{"formula": "hexagonal Zr₂NiAs₂", "sg": "P6₃/mmc", "xc": "r²SCAN+rVV10", "energy of formation [eV/atom]": -1.2}